Crystal	Functional	Remark	Result
amorphous 88.9HfO2·11.1La2O3	r2SCAN+rVV10	a learned potential made the glass	density ρ 8.653 g/cc; Young's modulus 136 GPa; mean number of nearest neighbours around a cation 6.55; bond length averaged over all bonds 2.200 angstrom; formation energy per atom -3.75 eV per atom
amorphous 73.4SiO2·13.9B2O3·12.7Al2O3	r2SCAN+rVV10	a learned potential made the glass	density ρ 2.170 g/cc; Young's modulus 56.9 GPa; mean number of nearest neighbours around a cation 3.82; bond length averaged over all bonds 1.603 angstrom; formation energy per atom -2.89 eV per atom
a-Ga9Si36As6Se49	r2SCAN+rVV10	a learned potential made the glass	density ρ 3.617 g/cc; Young's modulus 30.1 GPa; average CN 3.03; bond length averaged over all bonds 2.351 angstrom; formation energy per atom -0.290 eV per atom
a-SiO0.511N0.992	r2SCAN+rVV10	a learned potential made the glass	density ρ 2.913 g/cc; Young's modulus 205 GPa; mean number of nearest neighbours around a cation 4.00; bond length averaged over all bonds 1.712 angstrom; formation energy per atom -1.62 eV per atom